DFT results

Q: What does optB88-vdW give for PbGe2Cl6 in #12?
A: The hole mass (harmonic mean over directions) is 2.623 m_e.

Task: estimate the PBEsol result for Fr4NaAg3S4 in C2/m (at 2 GPa).
Answer: hole mass (harmonic mean over directions) 0.986 m_e

Task: estimate the r2SCAN+D3(BJ) result for Bi2AsSe2 in #12 (remark: doubtful: the gap is so narrow that the bands may be inverted).
Answer: hole mass (harmonic mean over directions) 0.300 m_e

Task: estimate the LDA result for ZnWN2 in #194 (remark: doubtful: the gap is so narrow that the bands may be inverted).
Answer: hole mass (harmonic mean over directions) 0.663 m_e

Q: What does r2SCAN give for Na2InBiI6 in #146?
A: The hole mass (harmonic mean over directions) is 0.465 m_e.

Q: What does r2SCAN+rVV10 give for LiLuRhSb in #216?
A: The hole mass (harmonic mean over directions) is 0.242 m_e.

Task: estimate the vdW-DF-C09 result for LiNbIrIn in #216.
Answer: hole mass (harmonic mean over directions) 0.253 m_e, shear modulus (Hill average) 78.15 GPa, Young's modulus (Hill average) 204.4 GPa, elastic constant C11 242.5 GPa and elastic constant C12 144.9 GPa

Q: What does SCAN give for LaLuCu2O4 in #164 (remark: doubtful)?
A: The hole mass (harmonic mean over directions) is 1.673 m_e.